Calculated properties

We ran GGA-PBEsol on the (101) surface of LaAuO (P4/nmm) (10.6 Å film) and found that its surface energy is 0.7 J/m².